At the PBE level, Rb₂PbGeBr₆ in Pc, monoclinic shows a volume of 38.7 Å³ per atom. According to r2SCAN+rVV10, from the Fermi surface, Na₃Cu₄Se₄ in C2/m, monoclinic has a mean plasma frequency of 2.31 eV. According to HSE06, cubic distrontium silicide has a calculated least direct gap of 0.77 eV, a density of 3.04 g/cm³ and an energy above competing phases of 7 meV/atom. At the r2SCAN level, Li7O2BrCl2 in I4/mmm shows a density of 2.48 g/cm³, an energy above competing phases of 27 meV/atom and a cohesive energy of 3.67 eV/atom. At the r2SCAN+rVV10 level, Ag₄CuI₄Br in I-4, tetragonal shows a density of 5.65 g/cm³, an energy above competing phases of 33 meV/atom and a cohesive energy of 2.66 eV/atom. At the r2SCAN level, YC₃ in Cmcm, orthorhombic shows a calculated band gap of 0.00 eV. At the r2SCAN+rVV10, from the Fermi surface level, PdHf₂Se₆ in C2/m, monoclinic shows a mean plasma frequency of 2.29 eV. At the r2SCAN level, La3N2 in Immm shows a formation energy of -1.17 eV per atom. According to rev-vdW-DF2, GaICl4 in C2 has a density of 2.96 g/cm³ and an energy above competing phases of 31 meV/atom. At the r2SCAN+D4 level, ScPtAs in F-43m, cubic shows a formation energy of -1.26 eV per atom. According to r2SCAN, BeZrN₂ in P6₃/mmc, hexagonal has a density of 4.22 g/cm³. According to r2SCAN, Ca₃N in C2/m, monoclinic has a volume of 27.4 Å³ per atom. At the HSE06 level, SrSn2P2 in R-3m shows a calculated band gap of 0.12 eV. According to r2SCAN, RaSbO₃ in Fm-3m, cubic has a static dielectric constant of 60.7. According to r2SCAN, Be2Ga2Te5 in C2 has a net magnetic moment of 0.00 μB per atom. At the r2SCAN+rVV10 level, Li₂ZnI₄ (lithium zinc iodide) in I-4, tetragonal shows a net magnetic moment of 0.00 μB per atom. At the r2SCAN level, BaB2C4 in Ama2 shows a volume of 13.3 Å³ per atom. According to PBEsol, BaSbTe₂ in P4/mmm, tetragonal has a formation energy of -0.76 eV per atom. At the r2SCAN level, Ge₂SbP₃ in Pnma, orthorhombic shows a volume of 24.6 Å³ per atom. At the an optimally tuned hybrid (PBE-based) level, Na5S2Br in P3m1 shows a tuned share of exact exchange at short range of 42.5 % and a spread of the Wannier function that it's tuned on of 2.19 Å². At the r2SCAN level, LaMgSn in I4/mmm, tetragonal shows a volume of 29.0 Å³ per atom. According to r2SCAN, NaAgSe in Pca2₁, orthorhombic has a hole mass in the heaviest direction of 1.48 mₑ, a holes' distance to the next band at their edge of 0.39 eV, an electrons' least distance to the next band, among the states near their edge of 1.23 eV, a holes' least distance to the next band, among the states near their edge of 0.31 eV and a mean mass of the heavier carrier of 0.80 mₑ. According to r2SCAN+rVV10, La₂Cu₂Br in P-6m2, hexagonal has a calculated band gap of 0.00 eV. According to PBEsol, Ag₄TeSeS₆ in Cm, monoclinic has a density of 5.60 g/cm³ and a states at Fermi level of 0.31 per eV per atom.